Calculated properties

Pt_Ta substitutional defect in amorphous Ta75Si25, mean over sites by r²SCAN (remark: not checked against measurements; a learned potential made the glass; sites were chosen for an easy hop of the host's atom) -> binding energy to a neighbouring Ta vacancy (positive if they attract) 0.18 eV, barrier to hop into a neighbouring Ta vacancy 0.97 eV, activation energy of the vacancy hop relative to Ta's own (barrier difference less binding) 0.31 eV
Ti_Ta substitutional defect in amorphous Ta50N32O18, mean over sites by r²SCAN (remark: not checked against measurements; a learned potential made the glass; sites were chosen for an easy hop of the host's atom) -> binding energy to a neighbouring Ta vacancy (positive if they attract) -0.03 eV, activation energy of the vacancy hop relative to Ta's own (barrier difference less binding) -0.30 eV
Au on Ta's site in amorphous Ni50Ta50, mean over sites by RPBE on r2SCAN geometries (remark: not checked against measurements; a learned potential made the glass; only 2 sites gave a value; sites were chosen for an easy hop of the host's atom) -> binding energy to a neighbouring Ta vacancy (positive if they attract) 0.10 eV, barrier to hop into a neighbouring Ta vacancy 0.30 eV
Zn on Ta's site in amorphous TaN, mean over sites by RPBE on r2SCAN geometries (remark: not checked against measurements; a learned potential made the glass; only 1 site gave a value; sites were chosen for an easy hop of the host's atom) -> binding energy to a neighbouring Ta vacancy (positive if they attract) 0.37 eV
Li_Ta substitutional defect in amorphous Ta40W35Si25, mean over sites by r²SCAN (remark: not checked against measurements; a learned potential made the glass; only 2 sites gave a value; sites were chosen for an easy hop of the host's atom) -> binding energy to a neighbouring Ta vacancy (positive if they attract) 0.23 eV, barrier to hop into a neighbouring Ta vacancy 0.17 eV, activation energy of the vacancy hop relative to Ta's own (barrier difference less binding) -1.00 eV
Ge_Ta substitutional defect in amorphous Ta40W35Si25, mean over sites by PBEsol on r2SCAN geometries (remark: not checked against measurements; a learned potential made the glass; only 1 site gave a value; sites were chosen for an easy hop of the host's atom) -> binding energy to a neighbouring Ta vacancy (positive if they attract) 0.29 eV, barrier to hop into a neighbouring Ta vacancy 0.05 eV, activation energy of the vacancy hop relative to Ta's own (barrier difference less binding) -0.64 eV
Bi_Ta substitutional defect in amorphous Cu50Ta50, mean over sites by PBEsol on r2SCAN geometries (remark: not checked against measurements; a learned potential made the glass; only 2 sites gave a value; sites were chosen for an easy hop of the host's atom) -> binding energy to a neighbouring Ta vacancy (positive if they attract) 0.66 eV
Pt_Ta substitutional defect in amorphous Ir45Ta55, mean over sites by r²SCAN (remark: not checked against measurements; a learned potential made the glass; only 2 sites gave a value; sites were chosen for an easy hop of the host's atom) -> binding energy to a neighbouring Ta vacancy (positive if they attract) -0.57 eV, barrier to hop into a neighbouring Ta vacancy 0.29 eV